Calculated properties

Formula & Symmetry & Case & Functional & Remark & Surface energy [J/m2] \\
\hline
CaGe$_4$O$_9$ & P321 & (21$\bar{3}$1)-oriented surface & r2SCAN & perhaps lowered by a distortion & 1.09 \\
ordered ZnSe$_{0.75}$S$_{0.25}$ & P$\bar{4}$3m & (100)-oriented surface & r2SCAN+rVV10 & - & 0.76 \\